Simulation summary

Crystal & Space group & Theory & GH [GPa] & Polycrystalline Young's modulus (Hill) [GPa] & C11 [GPa] & C12 [GPa] & C13 [GPa] & C33 [GPa] \\
\hline
calcite-type scandium orthoborate & R-3c & r²SCAN & 86.05 & 222.0 & 350.9 & 135.5 & 113.4 & 213.1 \\